First-principles data

formula; space group; system; theory; computed bandgap energy [eV]; experiment
HgCl; I4/mmm; +1% biaxial strain in the (100) plane; HSE06@PBE; 3.24; unstrained HgCl (I4/mmm): band gap = 3.5 eV
Al₂MgO₄; #74; +2.4% biaxial strain in the (010) plane, other dimensions held; PBE0@PBE; 6.61; -
CdMgS₄Zn₂; #6; -; RPBE+D3; 2.10; -
B1 HNa; -; +1% biaxial strain in the (001) plane; SCAN; 4.34; -